At the HSE06 hybrid DFT level, Ca2LaNaSe4 (space group Cmmm) (lattice parameters set to Ca2LaAgSe4 values) shows a calculated lowest direct band-gap energy E_dir of 2.820 eV and a hole conductivity effective mass (directional harmonic mean) of 0.615 mₑ.

At the r2SCAN meta-GGA level, In2Ga3P5 (space group Cm) (-2.4% [010] uniaxial strain) shows a calculated lowest direct band-gap energy E_dir of 1.519 eV. In experiments on Ga0.6In0.4P (alloy, F-43m), the band gap is 1.85 eV (approximate, 30-35 nm film made by In ion implantation into GaP(111) and annealing).

According to DFT (PBEsol), FrK2AgAu2As2 (space group C2/m) has a calculated lowest direct band-gap energy E_dir of 0.591 eV.

At the GW (G₀W₀@HSE06) level, BaCu2TiS4 (space group I222) shows a calculated lowest direct band-gap energy E_dir of 1.992 eV.

According to WC, Mg2Zn2SSe3 (space group P-42_1m) has a calculated lowest direct band-gap energy E_dir of 1.829 eV.

At the AM05 level, Zn4SSe3 (space group Amm2) (-0.5% uniaxial strain along [010]) shows a calculated lowest direct band-gap energy E_dir of 1.562 eV.

At the DFT-LDA level, YLuAl2O6 (space group P-3m1) (+2% [1-100] uniaxial strain) shows a calculated lowest direct band-gap energy E_dir of 3.837 eV.

At the r2SCAN0 level, C5H13N3O3 (space group P-1) ((001) in-plane biaxial strain of +2%, no out-of-plane cell relaxation) shows a calculated lowest direct band-gap energy E_dir of 6.806 eV.

According to GLLB-SC, a 2D slab of NbSe2Cl2 (uniaxial ΔL/L_0 = -2% along the in-plane direction orthogonal to a shortest lattice vector) has a calculated lowest direct band-gap energy E_dir of 2.288 eV.

At the DD-r2SCANH level, C6H2Cl2O4 (space group P2_1/c) (-1% (001) biaxial strain) shows a calculated lowest direct band-gap energy E_dir of 3.337 eV.

According to DFT (PBEsol), Rb2PbHfSe4 (space group P2/m) has a calculated lowest direct band-gap energy E_dir of 0.610 eV.

According to HSE06 hybrid DFT, In3Al3As4Sb2 (space group Cm) has a calculated lowest direct band-gap energy E_dir of 0.638 eV.

At the r2SCAN meta-GGA level, Pt2NiPdO8 (space group P-1) shows a calculated lowest direct band-gap energy E_dir of 0.779 eV.

According to sX-LDA, B6As5Sb (space group Pm) has a calculated lowest direct band-gap energy E_dir of 1.345 eV and a hole conductivity effective mass (directional harmonic mean) of 0.247 mₑ.

According to HSE06 hybrid DFT, Ba4Hf3S10 (space group I4/mmm) has a calculated lowest direct band-gap energy E_dir of 1.796 eV.

At the HSE06@PBE level, 2H-PbI2 (space group P-3m1) shows a calculated lowest direct band-gap energy E_dir of 2.858 eV. As measured, it has a band gap of 2.3 eV.

According to HSE06 hybrid DFT, Fr3RbAu4 (space group Pmmm) has a calculated lowest direct band-gap energy E_dir of 1.037 eV and a hole conductivity effective mass (directional harmonic mean) of 0.223 mₑ.

According to r2SCAN meta-GGA, B3 BeSe (-2% (111) biaxial strain) has a calculated lowest direct band-gap energy E_dir of 4.934 eV. As measured, unstrained BeSe (zincblende, F-43m) has a smallest direct gap of 5.5 eV (direct gap at zone centre).

According to r2SCAN meta-GGA, Bi2YS4Cl (space group C2/m) has a calculated lowest direct band-gap energy E_dir of 2.350 eV.

At the r2SCANh level, Rb2SbSeCl5 (space group I4mm) shows a calculated lowest direct band-gap energy E_dir of 1.094 eV and a median ħω of optical transitions of 8.493 eV.

According to HSE06 hybrid DFT, W3MoSe2Te6 (space group P3m1) has a calculated lowest direct band-gap energy E_dir of 0.654 eV.

At the GW (G₀W₀@r2SCAN) level, AgLi2InF6 (space group R3) (lattice parameters set to NaLi2InF6 values) shows a calculated lowest direct band-gap energy E_dir of 5.566 eV.

At the revM11 level, MgCd2Hg2Se5 (space group I-4m2) (remark: doubtful: the k-mesh, or the interpolation on it, may be too coarse) shows a calculated lowest direct band-gap energy E_dir of 6.204 eV.

According to HSE06+D3, C3H8ClNO4 (space group P2_1/c) (at 2 GPa) has a calculated lowest direct band-gap energy E_dir of 8.422 eV.